Computed values

| Formula | Symmetry | System | Functional | Remark | Highest phonon wavenumber at q = 0 (without LO–TO splitting) [1/cm] |
|---|---|---|---|---|---|
| Mo1 Pd3 Se6 Te2 | P1, triclinic | - | PET-OMAD-S (machine-learned potential) | without LO-TO splitting | 286 |
| C34H28N4 | C2/m, monoclinic | at 6 GPa | MACE-MPA-0+D3(BJ) (machine-learned potential) | without LO-TO splitting | 3236 |
| Ag2 Li1 Sb1 Se4 | I-4, tetragonal | - | PET-MAD-S 1.6 (machine-learned potential) | without LO-TO splitting | 349 |
| Ba2 Bi4 Ca1 Na4 Sr1 | C2/m, monoclinic | - | SevenNet-0 (machine-learned potential) | without LO-TO splitting | 157 |
| Cl6 In1 La1 | C2/c, monoclinic | - | MACE-MPA-0+D3(BJ) (machine-learned potential) | without LO-TO splitting | 272 |
| Hf2 La1 Na1 O6 | P4/mmm, tetragonal | - | MACE-MPA-0 (machine-learned potential) | without LO-TO splitting | 789 |
| In1 Mg1 Ru1 | Amm2, orthorhombic | - | PET-MAD-S 1.6 (machine-learned potential) | without LO-TO splitting | 327 |
| C2H5Cl | P21/c | at 3 GPa | HSE06+D3(BJ) | without LO-TO splitting | 3224 |
| Mo4Pt5Pd | P4/mmm | - | DFT (PBEsol) | without LO-TO splitting | 249 |
| YbB12 | Fm-3m | - | PBEsol+D3(BJ)-ATM | without LO-TO splitting | 1075 |
| Ni1 Ru3 | Pmm2, orthorhombic | - | MACE-MPA-0 (machine-learned potential) | without LO-TO splitting | 203 |
| Co1 In1 Pd4 | Cmmm, orthorhombic | - | PET-OMat-S (machine-learned potential) | without LO-TO splitting | 200 |
| Ga3Al4As6Sb | Imm2 | - | PET-MAD-S 1.6 (machine-learned potential) | without LO-TO splitting | 384 |
| L10 NiFe | - | [110] axis strained uniaxially by +2.25% | CHGNet 0.3.0 (machine-learned potential) | without LO-TO splitting | 157 |
| Lu1 Ti1 Zr6 | P-6m2, hexagonal | - | MACE-MPA-0 (machine-learned potential) | without LO-TO splitting | 133 |
| Ir3 Mn4 Ni1 | I4/mmm, tetragonal | - | DFT (PBEsol) | without LO-TO splitting | 288 |